## zinc-blende InP (space group F-43m), Ag on In's site, net spin 1 μB at charge -1 and 0 μB at charge -2
HISS results
remark: such values missed their lab check
vertical emission energy for radiative electron capture at charge state -1: 0.80 eV
vertical photoionization energy for electron emission from charge state -2: 1.13 eV
vertical transition energy for radiative hole capture, initial charge state -2: 0.60 eV
optical ionization energy (vertical) for hole detrapping from charge -1: 0.93 eV

## C interstitial near the SiO₂/4H-SiC(112̄0) interface, 1.3 Å into the amorphous SiO2 from interface 2, bonded to 1 C + 1 H + 1 O + 1 Si at charge +2, bonded to 1 O + 2 Si at charge -2
DFT-r2SCAN results
remark: one site in one model; one charge is only metastable; includes a wider rearrangement of the stack; the defect moves or rebonds away from this site; the same calculation in HSE06 missed its lab check
defect level (0/-1) above E_V of 4H-SiC: 3.88 eV
defect level (0/-2) above E_V of 4H-SiC: 3.61 eV